According to r2SCAN+rVV10 on r2SCAN geometries, the recoil ejection of Si from the surface of Si(111), with one H on each top Si atom (kick along the outward normal to the Si atom, which has 4 Si-Si bonds to the surface and lies 2.26 Å below the highest atom, 1.15 nm² cell at 0 K) (remark: the same calculation in r2SCAN missed its lab check on differences between elements' cohesive energies) has an E_removal (neutral Si to infinite separation, unrelaxed) of 9.42 eV.